Calculated properties

| Crystal | Symmetry | Theory | Energy offset between the first and second valence bands [eV] |
|---|---|---|---|
| orthorhombic CsHoHgTe3 | Cmcm | r2SCAN+rVV10 | 0.11 |
| PbTi4(PO4)6 | R-3 | r²SCAN | 0.00 |
| triclinic C7H12Cl3NO4 | P-1 | r2SCAN+rVV10 | 0.04 |
| hexagonal LiRaSb | P63/mmc | r2SCAN+rVV10 | 0.00 |
| Mg2CdZnO4 | I-42m | r²SCAN | 0.00 |
| tetragonal Ba2SrSn2O7 | I4/mmm | r²SCAN | 0.00 |
| SrPtV2O8 | P-3m1 | r²SCAN | 0.21 |
| C11H15N3O4S | P-1 | r2SCAN+rVV10 | 0.01 |
| monoclinic CsLiLaCl5 | C2/c | r2SCAN+rVV10 | 0.00 |
| monoclinic Cs2BaSn2Se4 | C2/m | r2SCAN+rVV10 | 0.91 |
| monoclinic Tl3Sn2TaS6 | C2/m | r2SCAN+rVV10 | 1.11 |
| RaTa2O6 | Pbam | r²SCAN | 0.00 |
| orthorhombic C5H2S4 | P212121 | r2SCAN+rVV10 | 0.00 |
| orthorhombic Rb4PoO | Cmcm | r2SCAN+rVV10 | 0.00 |
| wurtz-kesterite Li2ZnSnSe4 | - | r²SCAN | 0.02 |
| monoclinic Na2BiInS4 | P2/m | r²SCAN | 0.73 |
| beta-SnWO4 | - | r²SCAN | 0.00 |
| triclinic Sr7Ca2Al3O12F3 | P1 | r²SCAN | 0.01 |
| C16H14O4S2 | P-1 | r2SCAN+rVV10 | 0.07 |
| Cs2LiLuAs2 | Ibam | r2SCAN+rVV10 | 0.53 |
| tetragonal K3Nb(O2)4 | I-42m | r²SCAN | 0.10 |
| Ag2Bi2S3Cl2 | P-1 | r²SCAN | 0.01 |
| cubic Ca3AsBr3 | Pm-3m | r2SCAN+rVV10 | 0.00 |
| rhombohedral BaCaPI | R3m | r2SCAN+rVV10 | 0.00 |